First-principles data

gaseous MnCp(CO)(NCMe), name: (acetonitrile)(carbonyl)(cyclopentadienyl)manganese | ωB97X-D3(BJ) (remark: a ground state's spin is unsure) | zero-point energy: 3.826 eV
gaseous TiH(iPr)3⁺, doublet, rearranged, cation of: hydridotriisopropyltitanium | ωB97X-D3(BJ) | zero-point energy: 7.917 eV